First-principles data

We ran optB86b-vdW on Ti<sub>5</sub>C<sub>2</sub>N<sub>3</sub> (Immm) and found that its density of electronic states g(E) within roughly 0.2 eV on either side of the Fermi level is 0.364 states/eV per atom.

We ran GGA-PBEsol on Pt<sub>5</sub>Co<sub>2</sub>Sn (I4/mmm) (at the lattice parameters of Ni<sub>5</sub>Co<sub>2</sub>Sn) and found that its density of electronic states g(E) within roughly 0.2 eV on either side of the Fermi level is 0.651 states/eV per atom, its spin polarization P close to the Fermi level is -27.36 %, its shear modulus (VRH average) is 213.4 GPa, its VRH-averaged elastic modulus E is 580.9 GPa, its elastic stiffness c11 is 914.4 GPa and its elastic stiffness c12 is 645.9 GPa.

We ran rSCAN on InPF6 (R-3) and found that its hole conductivity effective mass (directional harmonic mean) is 3.373 m0.

We ran RPA@PBEsol on B3 titanium nitride (remark: doubtful: it includes the strain energy of another functional's geometry) and found that its energy relative to the WC-type phase is 32.84 meV/atom.

We ran r2SCAN meta-GGA on Be<sub>3</sub>Hg<sub>3</sub>SeTe<sub>5</sub> (P3m1) (ε_[0001] = -1%, uniaxial) and found that its cell parameter a is 4.253 angstrom, its length of lattice vector c is 21.22 angstrom, its density ρ is 6.721 g/cc, its average nearest-neighbour interatomic distance is 2.513 angstrom, its d<sub>min</sub>(Se–first shell) is 2.208 angstrom and its longest Se–neighbour distance in the first coordination sphere is 2.208 angstrom.

We ran GGA-PBEsol on TiW<sub>2</sub>NbCo<sub>8</sub> (P3m1) and found that its volume per atom is 12 Å³ per atom.

We ran r2SCAN meta-GGA on RaAgSH (P4/nmm) and found that its density ρ is 6.801 g/cc, its average nearest-neighbour interatomic distance is 2.709 angstrom, its cell parameter a is 4.340 angstrom, its length of lattice vector c is 9.514 angstrom and its mean distance d<sub>avg</sub> of the 8 nearest atoms from the H site is 2.898 angstrom.

We ran GGA-PBEsol on ZrIrCuAl (P-43m) and found that its density of electronic states g(E) within roughly 0.4 eV on either side of the Fermi level is 0.572 states/eV per atom and its total-energy difference E − E(ordered F-43m) is 65.53 meV/atom.

When HgInPSe (R3m) is calculated with r2SCAN meta-GGA, the heat of formation is -0.3 eV per atom.

We ran MACE-MPA-0 (machine-learned potential) on SrLa<sub>2</sub>SnO<sub>6</sub> (R-3) and found that its K<sub>0</sub> is 81 GPa.

When Al3GaInP5 (R3m) ((0001) plane strained biaxially by +3.6%, remaining dimensions unchanged) is calculated with PET-MAD-S 1.6 (machine-learned potential), the total energy per atom referenced to zero strain is 30.42 meV/atom and the mean in-plane normal stress in the tension-positive convention is 5.864 GPa.

When Rb<sub>5</sub>CuBiP (R3m) is calculated with SevenNet-l3i5 (machine-learned potential), the shear modulus (VRH average) is 4.34 GPa, the VRH-averaged elastic modulus E is 11.79 GPa, the elastic stiffness c11 is 22.21 GPa, the elastic stiffness c12 is 13.18 GPa, the elastic stiffness c13 is 5.79 GPa and the elastic stiffness c33 is 32.18 GPa.

We ran HSE06 hybrid DFT on ScPtCo2 (P4/mmm) (spins up-down-up-down) and found that its magnetization M is 0.0 Bohr magnetons per atom.

When Mg<sub>2</sub>Cd<sub>2</sub>ZnTe<sub>5</sub> (R3m) is calculated with SCAN+rVV10 (remark: doubtful: it includes the strain energy of another functional's geometry), the heat of formation is -0.5 eV per atom.

When SrAg<sub>2</sub>GeS<sub>2</sub>Se<sub>2</sub> (P1) (P1-type order, 56% pairs of dissimilar atoms) is calculated with HSE06 hybrid DFT, the density ρ is 5.068 g/cc, the average nearest-neighbour interatomic distance is 2.441 angstrom, the cell parameter a is 6.936 angstrom, the cell length b is 7.204 angstrom and the length of lattice vector c is 7.843 angstrom.

We ran MACE-MPA-0+D3(BJ) (machine-learned potential) on AlGaN2 (P3m1) (-1.2% uniaxial strain along [11-20]) and found that its total energy per atom referenced to zero strain is 1.376 meV/atom and its uniaxial stress σ (positive in tension) is -3.405 GPa.

We ran HSE06 hybrid DFT on Ir8Te5S7 (P1) (+2.4% biaxial strain in the (001) plane, other dimensions held) (remark: doubtful) and found that its calculated electronic band gap is 0.5 eV.

When Na<sub>3</sub>LuCl<sub>6</sub> (R-3) is calculated with WC, the K<sub>0</sub> is 21 GPa.

We ran HSE06 hybrid DFT on BaSn2O3 (C2/c) and found that its cell parameter a is 5.716 angstrom, its cell length b is 10.85 angstrom, its length of lattice vector c is 8.136 angstrom, its density ρ is 5.567 g/cc, its average nearest-neighbour interatomic distance is 2.159 angstrom and its cell angle beta (conventional cell) is 90.77 deg.

We ran GGA-PBEsol on Nb<sub>6</sub>AgPd<sub>3</sub> (Amm2) and found that its density of electronic states g(E) within roughly 0.2 eV on either side of the Fermi level is 0.774 states/eV per atom, its shear modulus (VRH average) is 62.67 GPa, its VRH-averaged elastic modulus E is 169.3 GPa, its Poisson's ratio ν<sub>H</sub> in the Hill approximation is 0.351, its aggregate compressional wave velocity V<sub>P</sub> is 5.261 km/s and its transverse elastic wave velocity in the polycrystal is 2.520 km/s.

When Ga<sub>3</sub>Al<sub>5</sub>Sb<sub>7</sub>As (R3m) is calculated with PET-MAD-S 1.6+D3(BJ) (machine-learned potential), the volume per atom is 28 Å³ per atom.

When InGa<sub>5</sub>P<sub>2</sub>Sb<sub>4</sub> (P3m1) is calculated with HSE06 hybrid DFT (remark: doubtful: it includes the strain energy of another functional's geometry), the heat of formation is -0.2 eV per atom.

When LiVBr4 (P2/m) (spins parallel) is calculated with HSE06 hybrid DFT (remark: doubtful), the calculated electronic band gap is 2.3 eV.

We ran SevenNet-l3i5 (machine-learned potential) on BaSr<sub>4</sub>Y<sub>4</sub> (I4/mmm) and found that its softest optical mode frequency at q = 0 (negative if unstable) is 47.00 cm^-1.

When Au<sub>5</sub>Sn (C2/m) is calculated with WC (remark: doubtful: it includes the strain energy of another functional's geometry), the heat of formation is -0.1 eV per atom. When Au5Sn (ζ′, hcp, R32) is measured, the formation enthalpy is -34.8 kJ/mol.

When CdI2-type palladium ditelluride (sheared by +2.25% between the [0001] and [1-100] axes) is calculated with r2SCAN meta-GGA, the average nearest-neighbour interatomic distance is 2.708 angstrom, the d<sub>min</sub>(Te–first shell) is 2.708 angstrom and the longest Te–neighbour distance in the first coordination sphere is 2.726 angstrom.

When B2PN (Pm) is calculated with rSCAN, the calculated electronic band gap is 1.8 eV.

We ran GGA-PBEsol on PbSnZnSe<sub>3</sub> (I4mm) (P = 3 GPa) (remark: doubtful: the average over energy may be far from the value at the Fermi level itself, and can even change the other way) and found that its density of electronic states g(E) within roughly 0.2 eV on either side of the Fermi level is 0.147 states/eV per atom.

When Y<sub>2</sub>TiIr<sub>3</sub> (P4/mmm) is calculated with DFT-LDA, the density of electronic states g(E) within roughly 0.2 eV on either side of the Fermi level is 0.493 states/eV per atom.

When LiCa<sub>2</sub>AgCl<sub>6</sub> (R3) (P = 1.5 GPa) is calculated with HSE06 hybrid DFT, the relative change in volume ΔV/V<sub>0</sub> is -4.355 %.

We ran r2SCAN+rVV10 on RhTeCl (C2/m) (sheared by +2.4% between the [001] and [010] axes) and found that its hole conductivity effective mass (directional harmonic mean) is 1.335 m0.

We ran vdW-DF-cx on Sc3Ga (Pm-3m) and found that its elastic stiffness c44 is 47.65 GPa, its Poisson's ratio ν<sub>H</sub> in the Hill approximation is 0.252, its aggregate compressional wave velocity V<sub>P</sub> is 5.372 km/s, its transverse elastic wave velocity in the polycrystal is 3.092 km/s and its Debye characteristic temperature from elastic data is 374.0 K.